Computed values

Compound; Symmetry; System; Method; Remark; Result
titanium disilicide (TiSi2); Fddd; isolated 1.24 nm thick (111) slab, a < b < c setting, 20 atomic layers, Si-terminated on both faces with the cut 0.28 Å above the next Si layer, ordered F adlayer of 4.4 atoms/nm² on the top face, 300 K, current along [1-10], projected onto atomic spheres; r2SCAN meta-GGA; -; "fraction of the ballistic conductance carried by layer 6 from the top (Si) 1.4 %; fraction of the ballistic conductance carried by layer 7 from the top (Si) 1.2 %; fraction of the ballistic conductance carried by layer 8 from the top (Si) 1.2 %; fraction of the ballistic conductance carried by layer 9 from the top (Si) 1.2 %; fraction of the ballistic conductance carried by layer 10 from the top (Ti) 10.7 %; fraction of the ballistic conductance carried by layer 11 from the top (Ti) 10.8 %"
purple gold (AuAl2); Fm-3m; free-standing [100] NW (diameter 1.17 nm), 36 atoms/cell, cell formula Al24Au12, 300 K, I ∥ wire axis, site-projected within atomic spheres; r2SCAN meta-GGA; partly reconstructed from the ideal cut; G_undercoordinated/G_total (ballistic) 62.0 %
scandium trialuminide (Al3Sc); Pm-3m; isolated 1.3 nm thick (110) slab, 9 atomic layers, Al-terminated on both sides, ordered O adlayer of 4.2 atoms/nm² on the top surface, T = 300 K, transport along [001], projected onto atomic spheres; r2SCAN meta-GGA; -; "proportion of the total ballistic conductance G_bal in the oxygen adlayer 2.9 %; fraction of the ballistic conductance carried by layer 1 from the top (Al) 5.2 %; proportion of the total ballistic conductance G_bal on the Al and Sc atoms of plane 2 from the top 16.1 %; fraction of the ballistic conductance carried by layer 3 from the top (Al) 4.6 %; proportion of the total ballistic conductance G_bal on the Al and Sc atoms of plane 4 from the top 17.5 %; fraction of the ballistic conductance carried by layer 5 from the top (Al) 4.9 %"
elemental silver (Ag); Fm-3m; isolated 0.71 nm thick (111) slab, slab of 3 atomic layers, ordered N adlayer (6.9 atoms/nm²) on the top surface, 300 K, transport along [10-1], projected onto atomic spheres; r2SCAN meta-GGA; "magnetic here, unlike the bulk, perhaps spuriously; the adsorbed layer is unstable against desorbing as molecules"; "proportion of the total ballistic conductance G_bal in the nitrogen adlayer 19.1 %; relative contribution of atomic layer 1 from the top to the ballistic conductance 22.5 %; relative contribution of atomic layer 2 from the top to the ballistic conductance 27.4 %; relative contribution of atomic layer 3 from the top to the ballistic conductance 31.0 %"
cobalt monosilicide (CoSi); P213; isolated 1.1 nm thick (100) slab, 20 atomic planes, top and bottom Co/Si-terminated and truncated 0.87 Å above the next Co/Si plane, ordered N adatoms on the top face at a coverage of 5.2 nm⁻², 300 K, in-plane transport along the better-conducting <100> axis, site-projected within atomic spheres; r2SCAN meta-GGA; "magnetic here, unlike the bulk, perhaps spuriously; functionals differ widely on its moments; the adsorbed layer is unstable against desorbing as molecules"; "fraction of the ballistic conductance carried by layer 6 from the top (Si) 0.5 %; fraction of the ballistic conductance carried by layer 7 from the top (Si) 0.5 %; fraction of the ballistic conductance carried by layer 8 from the top (Co) 6.4 %; fraction of the ballistic conductance carried by layer 9 from the top (Co) 9.0 %; fraction of the ballistic conductance carried by layer 10 from the top (Si) 0.5 %; fraction of the ballistic conductance carried by layer 11 from the top (Si) 0.5 %"
molybdenum phosphide (MoP); P-6m2; isolated 1.11 nm thick (0001) slab, 7 atomic layers, Mo-terminated on both sides, ordered Cl adlayer of 5.5 atoms/nm² on the top surface, T = 300 K, transport along [11-20], projected onto atomic spheres; r2SCAN meta-GGA; the adsorbed atoms are so close that they probably repel and overlap; "fraction of the ballistic conductance carried by layer 6 from the top (P) 0.8 %; fraction of the ballistic conductance carried by layer 7 from the top (Mo) 21.1 %"
nickel monosilicide (NiSi); Pnma; isolated 1.28 nm thick (100) slab, 20-atomic-layer slab, Si-terminated on both sides, unrelaxed spacing of 0.87 Å to the subsurface Ni layer, ordered Cl adlayer (5.4 atoms/nm²) on the top surface, T = 300 K, transport along [010], projected onto atomic spheres; r2SCAN meta-GGA; -; "proportion of the total ballistic conductance G_bal in the chlorine adlayer 1.2 %; fraction of the ballistic conductance carried by layer 1 from the top (Si) 1.6 %; fraction of the ballistic conductance carried by layer 2 from the top (Ni) 11.3 %; fraction of the ballistic conductance carried by layer 3 from the top (Ni) 6.8 %; fraction of the ballistic conductance carried by layer 4 from the top (Si) 2.1 %; fraction of the ballistic conductance carried by layer 5 from the top (Si) 1.7 %"
titanium monosilicide (TiSi); Pnma; isolated 1.75 nm thick (001) slab, 28 atomic planes, Si/Ti termination top and bottom, bulk-truncated distance to the next Si/Ti layer 1.13 Å, 300 K, I ∥ [010], site-projected within atomic spheres; r2SCAN meta-GGA; -; "fraction of the ballistic conductance carried by layer 13 from the top (Ti) 5.9 %; fraction of the ballistic conductance carried by layer 14 from the top (Si) 0.5 %"
niobium phosphide (NbP); I41md; isolated 1.09 nm thick (112) slab, thickness: 10 atomic layers, non-equivalent faces, top termination: Nb, top-side adsorbate: N (ordered, 3.4 atoms/nm²), T = 300 K, J ∥ [1-10], projection: atomic spheres; r2SCAN meta-GGA; "magnetic here, unlike the bulk, perhaps spuriously; functionals differ widely on its moments"; "proportion of the total ballistic conductance G_bal in the nitrogen adlayer 1.1 %; fraction of the ballistic conductance carried by layer 1 from the top (Nb) 23.3 %; fraction of the ballistic conductance carried by layer 2 from the top (P) 1.6 %; fraction of the ballistic conductance carried by layer 3 from the top (Nb) 12.7 %; fraction of the ballistic conductance carried by layer 4 from the top (P) 0.9 %; fraction of the ballistic conductance carried by layer 5 from the top (Nb) 10.8 %"
ScAl; Pm-3m; isolated 4.06 nm thick (110) slab, decomposed using atomic-sphere projections, conduction along [001] at 300 K, film of 17 atomic planes; r2SCAN meta-GGA; -; "proportion of the total ballistic conductance G_bal on the Al and Sc atoms of plane 7 from the top 5.9 %; proportion of the total ballistic conductance G_bal on the Al and Sc atoms of plane 8 from the top 5.8 %; proportion of the total ballistic conductance G_bal on the Al and Sc atoms of plane 9 from the top 5.7 %; proportion of the total ballistic conductance G_bal on the Al and Sc atoms of plane 10 from the top 5.8 %; proportion of the total ballistic conductance G_bal on the Al and Sc atoms of plane 11 from the top 5.9 %; proportion of the total ballistic conductance G_bal on the Al and Sc atoms of plane 12 from the top 5.7 %"
molybdenum (Mo); Im-3m; isolated 1.18 nm thick (111) slab, slab of 13 atomic layers, ordered Cl adlayer (5.8 atoms/nm²) on the top surface, 300 K, transport along [10-1], projected onto atomic spheres; r2SCAN meta-GGA; -; "proportion of the total ballistic conductance G_bal in the chlorine adlayer 0.8 %; relative contribution of atomic layer 1 from the top to the ballistic conductance 10.3 %; relative contribution of atomic layer 2 from the top to the ballistic conductance 3.8 %; relative contribution of atomic layer 3 from the top to the ballistic conductance 8.1 %; relative contribution of atomic layer 4 from the top to the ballistic conductance 4.8 %; relative contribution of atomic layer 5 from the top to the ballistic conductance 8.1 %"